Formula & System & Theory & Remark & Result \\
\hline
Ru/o-Hf$_{0.5}$Zr$_{0.5}$O$_2$/Ru stack in short circuit ((111)-oriented Pca2_1 film, (0001)-oriented metal) & 6 cation planes thick, ordered alloy, hcp Ru strained to fit the film, abrupt single-domain model, polarization counted from cubic fluorite, with 1/2 O removed and 1/2 N added for each outermost cation at its top interface, polarized toward the top interface, at the interface that the polarization points away from & r²SCAN+rVV10 & not checked against measurements & distance from the film's outermost cations to the electrode's first plane 2.87 Å; buckling of the electrode's first plane 0.14 Å; Bader charge of the nearer half of the electrode 1.20 e/nm²; mean Bader charge of the film's outermost O -1.24 e; greatest height of the film's O beyond its outermost cations 0.96 Å \\
W/o-Hf$_{0.5}$Zr$_{0.5}$O$_2$/W stack in short circuit ((001)-oriented Pca2_1 film, (110)-oriented metal) & 8 cation planes thick, ordered alloy, at -2% biaxial strain, bcc W strained to fit the film, abrupt single-domain model, polarization counted from cubic fluorite, at the interface that the polarization points away from & r²SCAN+rVV10 & not checked against measurements & distance from the film's outermost cations to the electrode's first plane 2.84 Å; buckling of the electrode's first plane 0.25 Å; Bader charge of the nearer half of the electrode 3.31 e/nm²; mean Bader charge of the film's outermost O -1.26 e; greatest height of the film's O beyond its outermost cations 1.49 Å \\
t-KNbO$_3$(001) (space group P4mm) between Ir-terminated IrAl(001) electrodes in short circuit & 17 cation planes thick, ending in KO, CsCl-type IrAl strained to fit the film, abrupt single-domain model, at the interface that the polarization points toward & r²SCAN+rVV10 & not checked against measurements; the electrode is strained by up to 6.1% & distance from the film's outermost cations to the electrode's first plane 2.56 Å; buckling of the electrode's first plane 0.22 Å; Bader charge of the nearer half of the electrode 0.77 e/nm²; mean Bader charge of the film's outermost O -1.12 e; greatest height of the film's O beyond its outermost cations 0.30 Å \\
a shorted capacitor of tetragonal (P4mm) BaTiO3 (001) between RuO2-ended SrRuO3(001) electrodes & 25 cation planes thick, ending in BaO, cubic perovskite SrRuO3 strained to fit the film, abrupt single-domain model, at the interface that the polarization points away from & r²SCAN+rVV10 & not checked against measurements & distance from the film's outermost cations to the electrode's first plane 2.08 Å; buckling of the electrode's first plane 0.09 Å; Bader charge of the nearer half of the electrode -1.01 e/nm²; mean Bader charge of the film's outermost O -1.17 e; greatest height of the film's O beyond its outermost cations 0.05 Å \\
a shorted capacitor of polar (Pca21) Hf0.5Zr0.5O2 (001) between NbN(001) electrodes & 8 cation planes thick, ordered alloy, rock-salt NbN strained to fit the film, abrupt single-domain model, polarization counted from cubic fluorite, at the interface that the polarization points toward & r²SCAN+rVV10 & not checked against measurements; the electrode is strained by up to 6.6%; the film became distorted at an interface & distance from the film's outermost cations to the electrode's first plane 2.47 Å; buckling of the electrode's first plane 0.42 Å; Bader charge of the nearer half of the electrode -0.40 e/nm²; mean Bader charge of the film's outermost O -1.34 e; greatest height of the film's O beyond its outermost cations 0.55 Å \\
T-phase (P4mm) PbZr$_{0.5}$Ti$_{0.5}$O$_3$ (001) layer between two grounded Cu (001) contacts & 17 cation planes thick, ending in (Zr,Ti)O2, ordered alloy, fcc Cu strained to fit the film, abrupt single-domain model, at the interface that the polarization points toward & r²SCAN+rVV10 & not checked against measurements & distance from the film's outermost cations to the electrode's first plane 2.36 Å; buckling of the electrode's first plane 0.31 Å; Bader charge of the nearer half of the electrode -1.40 e/nm²; mean Bader charge of the film's outermost O -1.27 e; greatest height of the film's O beyond its outermost cations -0.29 Å \\
WZ AlN(0001) between Ti-terminated TiB$_2$(0001) plates with no voltage across them & 8 cation planes thick, AlB2-type TiB2 strained to fit the film, abrupt single-domain model, at the interface that the polarization points toward & r²SCAN+rVV10 & not checked against measurements & distance from the film's outermost cations to the electrode's first plane 2.26 Å; buckling of the electrode's first plane 0.00 Å; Bader charge of the nearer half of the electrode 3.96 e/nm²; mean Bader charge of the film's outermost N -2.42 e; greatest height of the film's N beyond its outermost cations -0.64 Å \\
orthorhombic (Pca2_1) Hf$_{0.5}$Zr$_{0.5}$O$_2$(001) ferroelectric capacitor with O-terminated IrO$_2$(100) electrodes at zero bias & 8 cation planes thick, ordered alloy, rutile IrO2 strained to fit the film, abrupt single-domain model, polarization counted from cubic fluorite, at the interface that the polarization points toward & r²SCAN+rVV10 & not checked against measurements; the film became distorted at an interface; the film reconstructed here & distance from the film's outermost cations to the electrode's first plane 1.56 Å; buckling of the electrode's first plane 0.50 Å; Bader charge of the nearer half of the electrode -2.06 e/nm²; mean Bader charge of the film's outermost O -1.14 e; greatest height of the film's O beyond its outermost cations 1.25 Å \\
orthorhombic (Pca2_1) Hf$_{0.5}$Zr$_{0.5}$O$_2$(001) ferroelectric capacitor with B-terminated TiB$_2$(0001) electrodes at zero bias & 8 cation planes thick, ordered alloy, AlB2-type TiB2 strained to fit the film, abrupt single-domain model, polarization counted from cubic fluorite, at the interface that the polarization points toward & r²SCAN+rVV10 & not checked against measurements; the film reconstructed here & distance from the film's outermost cations to the electrode's first plane 2.19 Å; buckling of the electrode's first plane 0.42 Å; Bader charge of the nearer half of the electrode -1.38 e/nm²; mean Bader charge of the film's outermost O -1.37 e; greatest height of the film's O beyond its outermost cations 0.54 Å \\
a shorted capacitor of wurtzite Al0.67Sc0.33N (0001) between Ti-ended TiN(111) electrodes & 8 cation planes thick, ordered alloy with zigzag chains of the rarer cation, rock-salt TiN strained to fit the film, abrupt single-domain model, with 1 N added for each outermost cation at its top interface, polarized away from the top interface, at the interface that the polarization points toward & r²SCAN+rVV10 & not checked against measurements; the electrode is strained by up to 5.6%; an electrode reconstructed & distance from the film's outermost cations to the electrode's first plane 2.59 Å; buckling of the electrode's first plane 0.23 Å; Bader charge of the nearer half of the electrode 0.29 e/nm²; mean Bader charge of the film's outermost N -2.23 e; greatest height of the film's N beyond its outermost cations -0.48 Å \\
T-phase (P4mm) PbTiO$_3$ (001) layer between two grounded Pt (001) contacts & 17 cation planes thick, ending in PbO, fcc Pt strained to fit the film, abrupt single-domain model, at the interface that the polarization points away from & r²SCAN+rVV10 & not checked against measurements & distance from the film's outermost cations to the electrode's first plane 2.60 Å; buckling of the electrode's first plane 0.30 Å; Bader charge of the nearer half of the electrode 0.87 e/nm²; mean Bader charge of the film's outermost O -1.06 e; greatest height of the film's O beyond its outermost cations 0.47 Å \\
Mo/o-Hf$_{0.5}$Zr$_{0.5}$O$_2$/Mo stack in short circuit ((001)-oriented Pca2_1 film, (110)-oriented metal) & 8 cation planes thick, ordered alloy, bcc Mo strained to fit the film, abrupt single-domain model, polarization counted from cubic fluorite, with 1/2 O removed and 1/2 N added for each outermost cation at its top interface, polarized toward the top interface, at the interface that the polarization points toward & r²SCAN+rVV10 & not checked against measurements & distance from the film's outermost cations to the electrode's first plane 2.49 Å; buckling of the electrode's first plane 0.45 Å; Bader charge of the nearer half of the electrode 1.55 e/nm²; mean Bader charge of the film's outermost N -1.54 e; mean Bader charge of the film's outermost O -1.27 e; greatest height of the film's N beyond its outermost cations 1.16 Å \\
shorted capacitor of wurtzite Al0.67Sc0.33N (0001) on Ti-ended TiN(111) and under Ru(0001) & 8 cation planes thick, ordered alloy with zigzag chains of the rarer cation, rock-salt TiN and hcp Ru strained to fit the film, abrupt single-domain model, polarized away from the top interface, at the interface that the polarization points away from & r²SCAN+rVV10 & not checked against measurements; the bottom electrode is strained by up to 5.6% & distance from the film's outermost cations to the electrode's first plane 2.53 Å; buckling of the electrode's first plane 0.12 Å; Bader charge of the nearer half of the electrode 1.97 e/nm²; mean Bader charge of the film's outermost N -1.93 e; greatest height of the film's N beyond its outermost cations 0.68 Å \\
P4mm PbTiO$_3$(001) slab between two RuO$_2$-terminated SrRuO$_3$(001) electrodes held at the same potential & 17 cation planes thick, ending in PbO, at -3% biaxial strain, cubic perovskite SrRuO3 strained to fit the film, abrupt single-domain model, at the interface that the polarization points toward & r²SCAN+rVV10 & not checked against measurements & distance from the film's outermost cations to the electrode's first plane 1.71 Å; buckling of the electrode's first plane 0.24 Å; Bader charge of the nearer half of the electrode -3.76 e/nm²; mean Bader charge of the film's outermost O -1.18 e; greatest height of the film's O beyond its outermost cations -0.49 Å \\
T-phase (P4mm) PbTiO$_3$ (001) layer between two grounded V (001) contacts & 17 cation planes thick, ending in PbO, bcc V strained to fit the film, abrupt single-domain model, at the interface that the polarization points away from & r²SCAN+rVV10 & not checked against measurements; the electrode is strained by up to 7.9% & distance from the film's outermost cations to the electrode's first plane 2.52 Å; buckling of the electrode's first plane 0.56 Å; Bader charge of the nearer half of the electrode 3.67 e/nm²; mean Bader charge of the film's outermost O -1.21 e; greatest height of the film's O beyond its outermost cations 0.49 Å \\
t-KNbO$_3$(001) (space group P4mm) between TiC(001) electrodes in short circuit & 16 cation planes thick, ending in NbO2 below and KO above, rock-salt TiC strained to fit the film, abrupt single-domain model, polarized toward the top interface, at the interface that the polarization points toward & r²SCAN+rVV10 & not checked against measurements; the electrode is strained by up to 8.1% & distance from the film's outermost cations to the electrode's first plane 2.61 Å; buckling of the electrode's first plane 1.03 Å; Bader charge of the nearer half of the electrode 2.26 e/nm²; mean Bader charge of the film's outermost O -1.25 e; greatest height of the film's O beyond its outermost cations 0.13 Å \\
orthorhombic (Pca2_1) Hf$_{0.5}$Zr$_{0.5}$O$_2$(111) ferroelectric capacitor with N-terminated MoN(0001) electrodes at zero bias & 6 cation planes thick, ordered alloy, NiAs-type MoN strained to fit the film, abrupt single-domain model, polarization counted from cubic fluorite, at the interface that the polarization points away from & r²SCAN+rVV10 & not checked against measurements; the electrode is strained by up to 5.4%; an electrode reconstructed & distance from the film's outermost cations to the electrode's first plane 2.48 Å; buckling of the electrode's first plane 0.15 Å; Bader charge of the nearer half of the electrode -1.84 e/nm²; mean Bader charge of the film's outermost O -1.05 e; greatest height of the film's O beyond its outermost cations 1.17 Å \\
Mo/o-ZrO$_2$/Mo stack in short circuit ((001)-oriented Pca2_1 film, (110)-oriented metal) & 8 cation planes thick, bcc Mo strained to fit the film, abrupt single-domain model, polarization counted from cubic fluorite, at the interface that the polarization points away from & r²SCAN+rVV10 & not checked against measurements & distance from the film's outermost cations to the electrode's first plane 2.79 Å; buckling of the electrode's first plane 0.28 Å; Bader charge of the nearer half of the electrode 3.06 e/nm²; mean Bader charge of the film's outermost O -1.25 e; greatest height of the film's O beyond its outermost cations 1.49 Å \\
T-phase (P4mm) PbZr$_{0.5}$Ti$_{0.5}$O$_3$ (001) layer between two grounded Ag (001) contacts & 17 cation planes thick, ending in PbO, ordered alloy, fcc Ag strained to fit the film, single domain, at the interface that the polarization points toward & r²SCAN+rVV10 & not checked against measurements; an interface reacted & distance from the film's outermost cations to the electrode's first plane 2.42 Å; buckling of the electrode's first plane 0.00 Å; Bader charge of the nearer half of the electrode -0.89 e/nm²; mean Bader charge of the film's outermost O -1.20 e; greatest height of the film's O beyond its outermost cations -0.34 Å \\
a shorted capacitor of wurtzite AlN (0001) between Cu(111) electrodes & 8 cation planes thick, fcc Cu strained to fit the film, abrupt single-domain model, at the interface that the polarization points toward & r²SCAN+rVV10 & not checked against measurements & distance from the film's outermost cations to the electrode's first plane 2.33 Å; buckling of the electrode's first plane 0.19 Å; Bader charge of the nearer half of the electrode -5.14 e/nm²; mean Bader charge of the film's outermost N -2.40 e; greatest height of the film's N beyond its outermost cations -0.61 Å \\
wurtzite-phase AlN(0001) layer between two nickel (111) contacts held at the same potential & 8 cation planes thick, fcc Ni strained to fit the film, abrupt single-domain model, at the interface that the polarization points toward & r²SCAN+rVV10 & not checked against measurements & distance from the film's outermost cations to the electrode's first plane 2.30 Å; buckling of the electrode's first plane 0.14 Å; Bader charge of the nearer half of the electrode -6.09 e/nm²; mean magnetic moment in the electrode's first plane 0.52 μB; mean Bader charge of the film's outermost N -2.37 e; greatest height of the film's N beyond its outermost cations -0.63 Å \\
orthorhombic (Pca2_1) Hf$_{0.5}$Zr$_{0.5}$O$_2$(001) ferroelectric capacitor with Ti-terminated TiN(111) electrodes at zero bias & 4 cation planes thick, ordered alloy, rock-salt TiN strained to fit the film, abrupt single-domain model, polarization counted from cubic fluorite, polarity named as it started, at the interface that the polarization points toward & r²SCAN+rVV10 & not checked against measurements; the film didn't stay uniform, so its phase and any polarization are only the starting ones; the film reconstructed here & distance from the film's outermost cations to the electrode's first plane 2.65 Å; buckling of the electrode's first plane 0.21 Å; Bader charge of the nearer half of the electrode 5.87 e/nm²; mean Bader charge of the film's outermost O -1.42 e; greatest height of the film's O beyond its outermost cations 1.56 Å \\
wurtzite-type Al$_{0.67}$Sc$_{0.33}$N(0001) capacitor with N-terminated NbN(111) electrodes at zero bias & abrupt single-domain model, film of 8 cation layers, zigzag-chain ordering of the minority cation, NaCl-type NbN coherently strained to the film, at the interface where P points from the film into the electrode & r²SCAN+rVV10 & not checked against measurements; the electrode is strained by up to 5.0%; an electrode reconstructed & distance from the film's outermost cations to the electrode's first plane 1.98 Å; buckling of the electrode's first plane 0.08 Å; Bader charge of the nearer half of the electrode -3.92 e/nm²; mean Bader charge of the film's outermost N -2.21 e; greatest height of the film's N beyond its outermost cations -0.48 Å \\
a shorted capacitor of wurtzite GaN (0001) between Ru(0001) electrodes & 8 cation planes thick, hcp Ru strained to fit the film, abrupt single-domain model, at the interface that the polarization points toward & r²SCAN+rVV10 & not checked against measurements; the film reconstructed here & distance from the film's outermost cations to the electrode's first plane 2.41 Å; buckling of the electrode's first plane 0.08 Å; Bader charge of the nearer half of the electrode -1.44 e/nm²; mean Bader charge of the film's outermost N -1.56 e; greatest height of the film's N beyond its outermost cations -0.68 Å \\
orthorhombic (Pca2_1) Hf$_{0.5}$Zr$_{0.5}$O$_2$(111) ferroelectric capacitor with N-terminated WN(0001) electrodes at zero bias & 6 cation planes thick, ordered alloy, NiAs-type WN strained to fit the film, abrupt single-domain model, polarization counted from cubic fluorite, at the interface that the polarization points toward & r²SCAN+rVV10 & not checked against measurements; an electrode reconstructed & distance from the film's outermost cations to the electrode's first plane 2.13 Å; buckling of the electrode's first plane 0.20 Å; Bader charge of the nearer half of the electrode -3.47 e/nm²; mean Bader charge of the film's outermost O -1.07 e; greatest height of the film's O beyond its outermost cations 0.87 Å \\
a shorted capacitor of tetragonal (P4mm) KNbO3 (001) between SrO-ended SrMoO3(001) electrodes & 17 cation planes thick, ending in NbO2, cubic perovskite SrMoO3 strained to fit the film, abrupt single-domain model, at the interface that the polarization points toward & r²SCAN+rVV10 & not checked against measurements & distance from the film's outermost cations to the electrode's first plane 2.06 Å; buckling of the electrode's first plane 0.03 Å; Bader charge of the nearer half of the electrode 1.28 e/nm²; mean Bader charge of the film's outermost O -1.30 e; greatest height of the film's O beyond its outermost cations 0.19 Å \\
orthorhombic (Pca2_1) ZrO$_2$(001) ferroelectric capacitor with B-terminated ZrB$_2$(0001) electrodes at zero bias & 8 cation planes thick, AlB2-type ZrB2 strained to fit the film, abrupt single-domain model, polarization counted from cubic fluorite, at the interface that the polarization points away from & r²SCAN+rVV10 & not checked against measurements & distance from the film's outermost cations to the electrode's first plane 2.43 Å; buckling of the electrode's first plane 0.33 Å; Bader charge of the nearer half of the electrode 5.06 e/nm²; mean Bader charge of the film's outermost O -1.58 e; greatest height of the film's O beyond its outermost cations 1.32 Å \\
t-BaTiO$_3$(001) (space group P4mm) between Ni-terminated NiAl(001) electrodes in short circuit & 16 cation planes thick, ending in TiO2 below and BaO above, CsCl-type NiAl strained to fit the film, abrupt single-domain model, polarized toward the top interface, at the interface that the polarization points away from & r²SCAN+rVV10 & not checked against measurements & distance from the film's outermost cations to the electrode's first plane 2.01 Å; buckling of the electrode's first plane 0.00 Å; Bader charge of the nearer half of the electrode 1.89 e/nm²; mean Bader charge of the film's outermost O -1.22 e; greatest height of the film's O beyond its outermost cations 0.12 Å \\
T-phase (P4mm) BaTiO$_3$ (001) layer between two grounded Pt (001) contacts & 17 cation planes thick, ending in BaO, at -2% biaxial strain, fcc Pt strained to fit the film, abrupt single-domain model, at the interface that the polarization points away from & r²SCAN+rVV10 & not checked against measurements & distance from the film's outermost cations to the electrode's first plane 2.73 Å; buckling of the electrode's first plane 0.43 Å; Bader charge of the nearer half of the electrode 0.13 e/nm²; mean Bader charge of the film's outermost O -1.16 e; greatest height of the film's O beyond its outermost cations 0.46 Å \\
T-phase (P4mm) PbTiO$_3$ (001) layer between two grounded Al (001) contacts & 17 cation planes thick, ending in PbO, fcc Al strained to fit the film, abrupt single-domain model, at the interface that the polarization points away from & r²SCAN+rVV10 & not checked against measurements & distance from the film's outermost cations to the electrode's first plane 2.73 Å; buckling of the electrode's first plane 0.74 Å; Bader charge of the nearer half of the electrode 4.95 e/nm²; mean Bader charge of the film's outermost O -1.49 e; greatest height of the film's O beyond its outermost cations 0.62 Å \\
ferroelectric orthorhombic (Pca2_1) HfO$_2$(001) sandwiched between short-circuited Si-terminated NiSi$_2$(001) electrodes & 8 cation planes thick, fluorite-type NiSi2 strained to fit the film, abrupt single-domain model, polarization counted from cubic fluorite, at the interface that the polarization points away from & r²SCAN+rVV10 & not checked against measurements; the electrode is strained by up to 6.7%; an electrode reconstructed & distance from the film's outermost cations to the electrode's first plane 2.83 Å; buckling of the electrode's first plane 0.11 Å; Bader charge of the nearer half of the electrode 4.00 e/nm²; mean Bader charge of the film's outermost O -1.48 e; greatest height of the film's O beyond its outermost cations 1.23 Å \\
Pca2_1 ZrO$_2$(001) ferroelectric capacitor with RuAl(110) top and bottom electrodes in short circuit & 8 cation planes thick, CsCl-type RuAl strained to fit the film, abrupt single-domain model, polarization counted from cubic fluorite, at the interface that the polarization points away from & r²SCAN+rVV10 & not checked against measurements & distance from the film's outermost cations to the electrode's first plane 2.74 Å; buckling of the electrode's first plane 0.25 Å; Bader charge of the nearer half of the electrode 4.16 e/nm²; mean Bader charge of the film's outermost O -1.40 e; greatest height of the film's O beyond its outermost cations 1.58 Å \\